3C-SiC [F$\bar{4}$3m], Ni atom occupying a Si lattice site, 3C polytype, charge 0, spin 1, about Cs symmetry, nucleus: C with 3 Si at 1.88 to 1.90 Å and 1 Ni at 1.96 Å, 1.96 Å from the atom with the most spin | HSE06 | A(¹³C) principal value (smallest in magnitude): 0.43 MHz | ¹³C hyperfine tensor eigenvalue with the second-largest absolute value: 0.68 MHz | ¹³C hyperfine principal value A$_{zz}$ (largest in magnitude): -25.4 MHz | part of the ¹³C hyperfine constant a$_{iso}$ due to core-electron spin polarization: 8.59 MHz